Simulation summary

We ran r²SCAN on an O atom (bonded to 1 In, 1 Ga and 1 Zn; 2.64 Å from the defect) at an O vacancy holding one H (charge +1; as H on metal; the missing O was bonded to 1 In and 2 Ga; nearest metals Ga at 1.9 Å, In at 2.1 Å, Ga at 2.4 Å, Zn at 2.8 Å and In at 3.6 Å) in amorphous phase of In-Ga-Zn-O with 1:2:1 cation stoichiometry (remark: not checked against measurements; a learned potential made the glass; without the cell's charged background, about 0.2 eV higher per unit of positive charge; with the core hole its sign may differ) and found that its ΔE<sub>B</sub>(O 1s, initial state) with respect to the pristine-film O average is 0.30 eV and its initial-state O 1s core-level shift (CLS) from the same atom's binding energy in the pristine structure is 0.20 eV.